Computed values

We ran r2SCAN meta-GGA on an O vacancy with 2 N in place of 2 O beside it near the interface of amorphous HfO2 on amorphous InGaZn4O7 (0.2 Å into the amorphous HfO2 from interface 1) (remark: one site in one model; a metastable level in HSE06; the glass itself may hold the carrier; the defect moves or rebonds away from this site; the same calculation in HSE06 missed its lab check) and found that its defect level (+2/+1) above E_V of a-InGaZn4O7 is 1.22 eV.

When interstitial H near the interface of amorphous Al2O3 on amorphous InGaZn4O7 (1.7 Å into the amorphous InGaZn4O7 from interface 2, bonded to 1 O at charge +1, bonded to 2 Zn at charge -1) is calculated with r2SCAN meta-GGA (remark: one site in one model; a metastable level in HSE06; the glass itself may hold the carrier; the same calculation in HSE06 missed its lab check), the defect level (0/-1) above E_V of a-InGaZn4O7 is 0.72 eV.